Calculated properties

* originally bare (0001) face of alpha-Al₂O₃ with 2.9 oxygen atoms removed per square nanometer and 2 Br put in place of each, 1.37 nm² supercell: r²SCAN+rVV10 (remark: a rebuilt layer, which a real surface needn't reach) E_VBM − E_vac for the upper half of the slab -7.67 eV, conduction band edge of the slab's upper half on the absolute (vacuum) scale -3.91 eV